Computed values

formula & space group & case & method & remark & result \\
\hline
Mg-doped tetragonal (P42/nmc) Hf$_{0.75}$Zr$_{0.25}$O$_{2}$ with Mg on 3.12% of cation sites and compensating vacancies on 1.56% of O sites & - & no applied stress, one SQS realization with cell contents Hf$_{23}$Zr$_{8}$MgO$_{63}$ & HSE06 on r2SCAN+rVV10 geometries & not checked against measurements & computed band gap (counting any defect levels) 5.90 eV \\
cubic RuTi & No. 221 & vacancy-mediated Pd diffusion, at a Ru lattice site with a paired Ru vacancy, rich limits bounded by the pure elements or by spontaneously forming vacancies, no competing compounds included & DFT-r2SCAN & this method missed its lab check; an upper bound; diffusion in real samples may be far faster & activation energy of diffusion with equilibrium vacancies (Ru-rich) 6.83 eV; activation energy of diffusion with equilibrium vacancies (Ti-rich) 5.14 eV \\
the reaction Al(C2H5)Cl2* → Al(C2H5)Cl* + Cl* on Al-terminated D023-ZrAl3(110) & - & - & optB88-vdW//rev-vdW-DF2 & the same calculation in rev-vdW-DF2 missed its lab check & activation barrier from the adsorbed reactant 0.13 eV; energy of the transition state relative to the gas-phase reactant -1.88 eV \\
wurtzite GaN & P63mc & Cd on Ga's site next to Sn on Ga's site, in its lowest form at each charge & DFT-r2SCAN & not checked against measurements & lowest principal value of the elastic dipole (positive if it expands the crystal) (charge 0) 17.6 eV; middle principal value of the elastic dipole (positive if it expands the crystal) (charge 0) 18.8 eV; highest principal value of the elastic dipole (positive if it expands the crystal) (charge 0) 19.0 eV \\
H_i in a-InGaSnZnO (In:Ga:Sn:Zn = 2:1:1:2) & - & N = 145 atoms, sample 1, E$_{F}$ − E$_{CBM}$ = 0, with respect to ½H$_{2}$ & DD-PBE0 & a learned potential made the glass; the activation energy is too high, to judge by measurements on In-Ga-Zn oxides & lowest formation energy plus long-range migration barrier (charge +1) 0.71 eV \\
amorphous Ga-Zn mixed oxide with a molar Ga-to-Zn ratio of 1:2 & - & Ga atom (bonded to 4 O; 3.10 Å from the defect) at an O vacancy (charge +2; the missing O was bonded to 1 Ga and 2 Zn; nearest metals Zn at 1.8 Å, Ga at 1.9 Å, Zn at 2.2 Å, Ga at 3.1 Å and Zn at 3.4 Å) & DFT-r2SCAN & not checked against measurements; a learned potential made the glass; includes a lasting rearrangement of the glass; without the cell's charged background, about 0.2 eV higher per unit of positive charge; with the core hole its sign may differ & initial-state Ga 1s binding-energy shift (relative to its element's mean in the defect-free film) 0.29 eV; initial-state Ga 1s binding-energy shift (relative to the same atom without the defect) -0.17 eV \\
adsorbed SiH$_{2}$I$_{2}$ on NiSi(111) (mixed Ni/Si termination, I precoverage 5.2 nm⁻²) & - & in-plane cell area 1.16 nm² & optB88-vdW//rev-vdW-DF2 & the same calculation in rev-vdW-DF2 missed its lab check on clean surfaces; it may split as it lands; an adsorbed state may be short-lived; it binds differently on the clean surface & change in adsorption energy from the clean surface (positive if weaker) 0.20 eV \\
orthorhombic TiSi & No. 62 & vacancy-mediated Ta diffusion, Ti-site substitution plus Ti vacancy, b < c < a cell convention & DFT-r2SCAN & - & Bader charge of Ta (at the transition state) 0.71 e; magnetic moment of Ta (at the transition state) 0.38 μB; relaxation volume (at the transition state) 4.8 Å³; shortest Ta-Si distance (at the transition state) 2.38 Å; shortest Ta-Ti distance (at the transition state) 2.91 Å \\